Simulation summary

orthorhombic CaZnSSe (Pmm2) by evGW0@r2SCAN → calculated smallest direct gap 3.405 eV
C40 WSi2, +2% biaxial strain in the (10-10) plane by PBEsol (remark: doubtful: the gap is so narrow that the bands may be crossed or inverted) → calculated smallest direct gap 0.588 eV